Calculated properties

[r2SCAN] ferroelectric LiTaO3 (space group R3c), Er on Li's site: unpaired electrons outside 4f shells (charge +2) = 0.0, unpaired electrons outside 4f shells (charge +1) = 1
[r2SCAN] wurtzite beryllia, point defect Gd_{Be}: unpaired electrons outside 4f shells (charge +1) = 0.0, unpaired electrons outside 4f shells (charge 0) = 1, unpaired electrons outside 4f shells (charge -1) = 0.0, unpaired electrons outside 4f shells (charge -2) = 1, unpaired electrons outside 4f shells (charge -3) = 0.0